Calculations on an unsupported (101) nanosheet comprising 5 cationic layers of t-HfO2 (P42/nmc) (orientation given for a 3.6 × 3.6 × 5.2 Å bulk cell, each surface carrying 4 adsorbed HF per 45 Å²) with r2SCAN+rVV10 (remark: not checked against measurements; it may have no barrier to the lower form; sensitive to the arrangement of H; only metastable) yield an interlayer relaxation between cation layers 1 and 2 relative to the bulk (numbered from the surface with the higher vacuum level) of 1.7 %, an interlayer relaxation between cation layers 2 and 3 relative to the bulk (numbered from the surface with the higher vacuum level) of 0.9 %, an interlayer relaxation between cation layers 3 and 4 relative to the bulk (numbered from the surface with the higher vacuum level) of 1.0 % and an interlayer relaxation between cation layers 4 and 5 relative to the bulk (numbered from the surface with the higher vacuum level) of 1.7 %.

With r2SCAN+rVV10, we obtain for an unsupported (011) nanosheet comprising 7 cationic layers of m-Hf0.5Zr0.5O2 (P21/c) (Hf and Zr alternating from plane to plane, clean and uncapped) (remark: this method missed its lab check) an interlayer relaxation between cation layers 1 and 2 relative to the bulk (numbered from the surface with the higher vacuum level) of -5.4 %, an interlayer relaxation between cation layers 2 and 3 relative to the bulk (numbered from the surface with the higher vacuum level) of 1.8 %, an interlayer relaxation between cation layers 3 and 4 relative to the bulk (numbered from the surface with the higher vacuum level) of 0.6 %, an interlayer relaxation between cation layers 4 and 5 relative to the bulk (numbered from the surface with the higher vacuum level) of -2.4 %, an interlayer relaxation between cation layers 5 and 6 relative to the bulk (numbered from the surface with the higher vacuum level) of 5.5 % and an interlayer relaxation between cation layers 6 and 7 relative to the bulk (numbered from the surface with the higher vacuum level) of -16.5 %.